| Compound | Space group | System | Method | Remark | Result |
|---|---|---|---|---|---|
| NbW2MoCo8 | P-4m2 | neutral Co vacancy (site 2 of 2), 24-atom cell | r2SCAN+rVV10 | - | near-Fermi-level density of states (DOS, window half-width ≈ 0.4 eV) 1.048 states/eV per atom; spin polarization near EF -23.81 %; net spin magnetization integrated over the cell 29.28 Bohr magnetons; maximum spin magnetic moment on a single atom 1.896 Bohr magnetons |
| La2MnIr4As3 | P-4m2, #115 | P replacing As (P_{As}) (4-fold site), 1 out of 9 | r²SCAN | not the ground state | near-Fermi-level density of states (DOS, window half-width ≈ 0.4 eV) 0.458 states/eV per atom; spin polarization near EF -16.07 %; net spin magnetization integrated over the cell 11.82 Bohr magnetons; maximum spin magnetic moment on a single atom 3.767 Bohr magnetons |
| RuNiAl12 | Amm2 | neutral Al vacancy (next to 10 Al and 1 Ru), 42-atom cell | optB88-vdW | - | near-Fermi-level density of states (DOS, window half-width ≈ 0.4 eV) 0.377 states/eV per atom |
| Zr3NbC4 | Cmmm, #65 | B replacing C (B_{C}) (next to 2 Nb and 4 Zr), 12.5% B doping | r²SCAN | - | near-Fermi-level density of states (DOS, window half-width ≈ 0.4 eV) 0.186 states/eV per atom |
| YRh2NiB | P2/m | O substituting for B, 1 in 6 | r²SCAN | - | near-Fermi-level density of states (DOS, window half-width ≈ 0.4 eV) 0.366 states/eV per atom |
| Hf4ZnN2S | P-6m2, #187 | neutral vacancy on the N sublattice (V_{N}), 32-atom simulation cell | GGA-PBEsol | - | near-Fermi-level density of states (DOS, window half-width ≈ 0.4 eV) 0.414 states/eV per atom |
| Cr2Ni5Rh | I4/mmm | - | GGA-PBEsol | - | near-Fermi-level density of states (DOS, window half-width ≈ 0.4 eV) 1.244 states/eV per atom; spin polarization near EF 58.18 %; maximum spin magnetic moment on a single atom 1.879 Bohr magnetons |
| Sr2IrRh4Sb3 | P-4m2, #115 | neutral vacancy on the Rh sublattice (V_{Rh}) (site 1 of 3), 30-atom simulation cell | r²SCAN | - | near-Fermi-level density of states (DOS, window half-width ≈ 0.4 eV) 0.676 states/eV per atom |
| MoWCrPdN | Pmmm, #47 | - | OFR2 | - | near-Fermi-level density of states (DOS, window half-width ≈ 0.4 eV) 0.940 states/eV per atom |
| Fe6BGe2 | P-62m, #189 | neutral vacancy on the Fe sublattice (V_{Fe}) (13-fold site), 27-atom simulation cell | HSE | - | near-Fermi-level density of states (DOS, window half-width ≈ 0.4 eV) 0.315 states/eV per atom; spin polarization near EF -35.84 %; net spin magnetization integrated over the cell 41.73 Bohr magnetons; maximum spin magnetic moment on a single atom 2.788 Bohr magnetons |
| Ag2IrF6 | P-31m, #162 | neutral interstitial O (O_{i}), 27-atom simulation cell | DFT-LDA | - | near-Fermi-level density of states (DOS, window half-width ≈ 0.4 eV) 0.562 states/eV per atom; spin polarization near EF -24.81 %; net spin magnetization integrated over the cell 4.074 Bohr magnetons; maximum spin magnetic moment on a single atom 0.736 Bohr magnetons |
| Sc3RuCoGa4 | P3, #143 | neutral native Co interstitial (Co_{i}), 27-atom simulation cell | HSE12s | - | near-Fermi-level density of states (DOS, window half-width ≈ 0.4 eV) 0.354 states/eV per atom |
| InGa5N5As | Cm | Sn substituting for Ga (site 2 of 5), 1 in 15 | r²SCAN | - | near-Fermi-level density of states (DOS, window half-width ≈ 0.4 eV) 0.068 states/eV per atom |
| CaY2ZrAs4 | P2/m | neutral Ca vacancy, 32-atom cell | r²SCAN | - | near-Fermi-level density of states (DOS, window half-width ≈ 0.4 eV) 0.275 states/eV per atom |
| ZrCuAl2 | C2/m, #12 | - | HSE | - | near-Fermi-level density of states (DOS, window half-width ≈ 0.4 eV) 0.232 states/eV per atom |
| MnGaGe | P4/nmm, #129 | Zr replacing Mn (Zr_{Mn}), 25% Zr doping | DFT-LDA | - | near-Fermi-level density of states (DOS, window half-width ≈ 0.4 eV) 0.542 states/eV per atom; spin polarization near EF -10.80 %; net spin magnetization integrated over the cell 8.806 Bohr magnetons; maximum spin magnetic moment on a single atom 3.269 Bohr magnetons |
| MnFe2Ni2 | R-3m, #166 | Ga replacing Fe (Ga_{Fe}), 1 out of 14 | r²SCAN | - | near-Fermi-level density of states (DOS, window half-width ≈ 0.4 eV) 0.746 states/eV per atom; spin polarization near EF -57.04 %; net spin magnetization integrated over the cell 73.37 Bohr magnetons; maximum spin magnetic moment on a single atom 3.676 Bohr magnetons |
| PdHgRh2O6 | Cmmm | S substituting for O (2-fold site), 1 in 18 | GGA-PBEsol | - | near-Fermi-level density of states (DOS, window half-width ≈ 0.4 eV) 0.626 states/eV per atom |
| TiTa6W5 | Immm, #71 | neutral Ti-on-Ta antisite defect (Ti_{Ta}) (next to 1 Ti and 7 W), 24-atom simulation cell | HSE | - | near-Fermi-level density of states (DOS, window half-width ≈ 0.4 eV) 0.735 states/eV per atom |
| Sc4Ir2Au | R-3m, #166 | Zn replacing Au (Zn_{Au}), 1 out of 4 | r²SCAN | - | near-Fermi-level density of states (DOS, window half-width ≈ 0.4 eV) 0.564 states/eV per atom |
| Ti2Mo2C3 | R-3m, #166 | - | r²SCAN | - | near-Fermi-level density of states (DOS, window half-width ≈ 0.4 eV) 0.315 states/eV per atom |
| Ba2GaSe | P21/m | - | SOGGA | - | near-Fermi-level density of states (DOS, window half-width ≈ 0.4 eV) 0.655 states/eV per atom |
| C15 TiCo2 | - | Ga replacing Co (Ga_{Co}), 25% Ga doping | r2SCAN+SOC | doubtful: the average over energy may be far from the value at the Fermi level itself, and can even change the other way | near-Fermi-level density of states (DOS, window half-width ≈ 0.4 eV) 1.154 states/eV per atom |
| Sc4GeN3 | P63/mmc, #194 | In replacing Ge (In_{Ge}), 1 out of 6 | r2SCAN+SOC | - | near-Fermi-level density of states (DOS, window half-width ≈ 0.4 eV) 0.185 states/eV per atom |
| In5N2As3 | Imm2, #44 | - | HSE | - | near-Fermi-level density of states (DOS, window half-width ≈ 0.4 eV) 0.025 states/eV per atom |
| Ba4Sn2Bi5 | P-1 | - | BLYP | - | near-Fermi-level density of states (DOS, window half-width ≈ 0.4 eV) 0.476 states/eV per atom |
| Mn2CoSn | F-43m, #216 | - | HSE03 | - | near-Fermi-level density of states (DOS, window half-width ≈ 0.4 eV) 0.163 states/eV per atom; spin polarization near EF 63.63 %; maximum spin magnetic moment on a single atom 3.909 Bohr magnetons |
| IrPt11Ag4 | P4/mmm, #123 | middle pair | r2SCAN+SOC | - | near-Fermi-level density of states (DOS, window half-width ≈ 0.4 eV) 0.860 states/eV per atom |
| NiSi2 (nickel disilicide) | Fm-3m, #225 | - | HSE | - | near-Fermi-level density of states (DOS, window half-width ≈ 0.4 eV) 0.246 states/eV per atom |
| PtZn3 | Pm-3m | Cu substituting for Pt, 1 in 8 | HISS | - | near-Fermi-level density of states (DOS, window half-width ≈ 0.4 eV) 0.235 states/eV per atom |
| TiV8Mo3 | P3m1, #156 | Ta replacing vanadium (Ta_{V}) (site 1 of 4), 1 out of 24 | BEEF-vdW | - | near-Fermi-level density of states (DOS, window half-width ≈ 0.4 eV) 0.869 states/eV per atom |
| VMnRuZn | F-43m, #216 | Pd replacing Ru (Pd_{Ru}), 1 out of 8 | GAM | doubtful | near-Fermi-level density of states (DOS, window half-width ≈ 0.4 eV) 0.698 states/eV per atom; spin polarization near EF -41.95 %; net spin magnetization integrated over the cell 15.52 Bohr magnetons; maximum spin magnetic moment on a single atom 3.122 Bohr magnetons |